Compound	System	Functional	Remark	Charge state stable throughout the bandgap of 4H-SiC [e]
O vacancy with added 2 F near the interface of SiO2 on the polar faces of 4H-SiC (model 3)	a-SiO2, 0.8 Å from interface 1 with the Si-terminated (0001) face of 4H-SiC	r2SCAN	one site in one model; shallow levels aren't counted	0.00